According to PET-OMat-S (machine-learned potential), a neutral Pb antisite on the Ca site (PbCa) in CaPbTi2O6 (P4mm, #99) (40-atom supercell, referenced to the pure elements) (remark: doubtful: it relaxed to a cell whose proportions differ from the given one's by over 8%) has an energy of formation of 3.73 eV.
At the r2SCAN level, Ga4AlN2P3 (Cm, #8) shows an electronic DOS in a window of about ±0.4 eV centered on the Fermi energy of 0.046 states/eV per atom.
At the r2SCAN level, the (010) surface of FeNb2O6 (C2/m, #12) (5.6-Å-thick slab) shows a valence band maximum below the vacuum level of 3.66 eV.
At the HSE06 level, ScBN2 (P3m1, #156) shows an atomic volume of 10.1 A^3/atom.
At the PBEsol level, a neutral Co vacancy in FeCoP4 (P2/m) (24-atom cell) shows an average outward breathing displacement of the defect's nearest neighbours of -0.080 Å and a maximum change in position of a host atom of 0.170 Å.
According to r2SCAN, the (10-10) surface of Zr2Ni4GaSb (P-3m1, #164) (3.6-Å-thick slab) has a surface formation energy of 2.36 J/m^2.
At the r2SCAN level, the (110) surface of LiNbIrAl (F-43m, #216) (8.6-Å-thick slab) shows a surface formation energy of 2.32 J/m^2.
At the TM level, Co3Pt3Cu (R3m, #160) (remark: doubtful: it includes the strain energy of another functional's geometry) shows a formation enthalpy of 0.06 eV/atom.
At the PBEsol+DMFT level, Ag incorporated on the Fe sublattice (AgFe) in Ba2FeWO6 double perovskite (Fm-3m, #225) (1 out of 4) shows a largest persistent d-electron local moment in the paramagnet of 3.824 Bohr magnetons and a highest instantaneous on-site magnetic moment of the d electrons of 3.853 Bohr magnetons.
According to r2SCAN, Mo15Si2Sb10 (C2/m, #12) (long dopant–dopant distance) has an electronic DOS in a window of about ±0.4 eV centered on the Fermi energy of 0.515 states/eV per atom and a binding energy Eb of the defect pair (negative for attraction) of -0.119 eV.
At the r2SCAN+D3(BJ)+SOC level, Ti4TaRu (C2/m, #12) shows an electronic DOS in a window of about ±0.4 eV centered on the Fermi energy of 1.071 states/eV per atom.
At the r2SCAN level, a neutral Ga antisite on the vanadium site (Ga_V) in VMo3Ga2C2 (P3m1, #156) (32-atom supercell, referenced to the pure elements) shows an energy of formation of 2.85 eV.
According to HSE06, the (100) surface of Ba2Sr2Ca3 (P-1, #2) (7.7-Å-thick slab) (remark: doubtful: it includes the strain energy of another functional's geometry) has a surface formation energy of 0.42 J/m^2.
According to r2SCAN, the (11-20) surface of InAl2PSb2 (P3m1, #156) (4.3-Å-thick slab) has a valence band maximum below the vacuum level of 5.53 eV.
At the r2SCAN level, LiAgAl2Sn2Se8 (Imm2) shows a calculated electronic band gap of 0.41 eV.
At the r2SCAN level, the (10-10) surface of HfZr2C3 (P-3m1, #164) (14.2-Å-thick slab) shows a work function φ of 3.57 eV.